According to RPBE + a Boltzmann size-effect model, InAu2Lu2 (P4/mbm) ((101)-oriented single crystal, current direction [010], completely diffuse boundary scattering at the surfaces) (remark: not checked against measurements; its bulk resistivity comes from a calculation that missed its lab check; the phonons aren't converged; the lattice has imaginary phonons at 295 K in one or more functionals) has a ρ(295 K) of a square wire, w = h = 5 nm of 90.0 micro-ohm cm, a ρ(295 K) of a square wire, w = h = 10 nm of 72.4 micro-ohm cm and a ρ(295 K) of a square wire, w = h = 20 nm of 63.5 micro-ohm cm.
According to r²SCAN + a Boltzmann size-effect model, CoYSi2 (Cmcm) ((110)-oriented single crystal, current direction [001], completely diffuse boundary scattering at the surfaces) (remark: not checked against measurements; its bulk resistivity comes from a calculation that missed its lab check) has a ρ(295 K) of a square wire, w = h = 5 nm of 26.2 micro-ohm cm, a ρ(295 K) of a square wire, w = h = 10 nm of 21.1 micro-ohm cm and a ρ(295 K) of a square wire, w = h = 20 nm of 18.3 micro-ohm cm.
According to r²SCAN + a Boltzmann size-effect model, InNi2Lu2 (Cmmm) ((101)-oriented top face, current direction [10-1], single-crystalline, specularity p = 0, a axis shorter than b) (remark: not checked against measurements; its bulk resistivity comes from a calculation that missed its lab check) has a ρ(295 K) of a square wire, w = h = 5 nm of 32.7 micro-ohm cm, a ρ(295 K) of a square wire, w = h = 10 nm of 21.7 micro-ohm cm and a ρ(295 K) of a square wire, w = h = 20 nm of 16.1 micro-ohm cm.